Calculated properties

When a single W adatom on fluorinated α-Al2O3(0001), with 15.3 bridging F per nm² (non-reacted adsorption configuration) is calculated with DFT (PBEsol) (remark: the same calculation in r2SCAN+rVV10 missed its lab check), the binding energy relative to the free atom (positive = bound) is 0.01 eV. When silicon [Fd-3m] (biaxial tension, εxx = εyy, σzz = 0, z ⊥ (100)) is calculated with r2SCAN meta-GGA, the length of the most stretched Si–Si bond at 19% biaxial strain is 2.522 angstrom, the length of the most stretched Si–Si bond at 19.5% biaxial strain is 2.522 angstrom and the length of the most stretched Si–Si bond at 20% biaxial strain is 2.507 angstrom.